{"compound": "zinc-blende Si0.5Ge0.5", "system": "Si-site Se, chemically ordered alloy, most stable configuration at every charge state", "method": "HSE06 hybrid DFT", "remark": "not checked against measurements", "principal value of the isotropic elastic dipole tensor, P, for q = +1 and EF = E_VBM (positive = expansive) [eV]": 4.9}
{"compound": "isolated neutral S–As atom pair", "system": "lowest electronic state found, classical scattering, repulsive part of the potential, vs. center-of-mass energy", "method": "scalar-relativistic ωB97M-V", "remark": "not checked against measurements", "momentum-transfer cross section at 100 eV [Å²]": 3.54, "momentum-transfer cross section at 300 eV [Å²]": 2.04, "momentum-transfer cross section at 1000 eV [Å²]": 1.03, "momentum-transfer cross section at 3000 eV [Å²]": 0.488}
{"compound": "formation of SiH2ClSiClF2 from SiH2Cl2 and SiF2 via gas-phase insertion", "method": "CCSD(T)//ωB97X-D3(BJ)", "molar reaction enthalpy ΔrH at T = 298 K [kJ/mol]": -127.2}
{"compound": "InCl2(OH2)⁺ → H2O⁺ + InCl2 (gas phase)", "method": "ωB97M-V//ωB97X-D3(BJ)", "remark": "not checked against measurements", "energy of dissociation at 0 K [eV]": 5.87}